First-principles data

Calculations on the reaction aniline → NHPh* + H* (by N-H scission, on the surface's metal atoms) on (2×1) oxygen-covered Mo(110) surface (½ ML in threefold sites) (1.12 nm² supercell, gas pressure 10 Pa) with transition-state theory on optB88-vdW//r²SCAN+rVV10 (remark: r2SCAN+rVV10 missed its lab check on sticking probabilities; assumes that the H is carried off) yield a log10(r_net / s⁻¹) per site at 150 °C, competing reactions neglected of 0.4, a log10(r_net / s⁻¹) per site at 250 °C, competing reactions neglected of 1.1, a log10(r_net / s⁻¹) per site at 350 °C, competing reactions neglected of 0.8 and a log10(r_net / s⁻¹) per site at 450 °C, competing reactions neglected of 0.6.
Calculations on the reaction [C2H5O]* + Ru(EtCp)2 → EtCp* + [C2H5O]Ru(EtCp) (Ru(EtCp)2 = bis(ethylcyclopentadienyl)ruthenium) at a full inhibitor layer of ethanol (bound by EtOH + OH* → C2H5O* + H2O; 4.5 per nm²), less one molecule per cell, on monoclinic ZrO2(-111), hydroxylated (4.5 bridging OH per nm²) (1.33 nm² supercell, gas pressure 10 Pa) with transition-state theory on ωB97M-V//r²SCAN+rVV10 (remark: not checked against measurements; a higher saddle may lie on the way; from a constrained structure, not a true saddle; the constraint may raise the top; the separated products may be too high; with estimated vibrations) yield a log10(r_net / s⁻¹) per site at 150 °C, competing reactions neglected of -41.5, a log10(r_net / s⁻¹) per site at 250 °C, competing reactions neglected of -33.9 and a log10(r_net / s⁻¹) per site at 350 °C, competing reactions neglected of -28.7.